Calculated properties

We ran MS-PBEl on Hf5Co2Au (I4/mcm) and found that its density of states within about 0.4 eV of the Fermi level is 0.944 states/eV per atom.

When Li substituting for Al (11-fold site) in delta-Pd2Al3 (P-3m1) (1 in 18) is calculated with DFT-HSE06, the density of states within about 0.4 eV of the Fermi level is 0.232 states/eV per atom.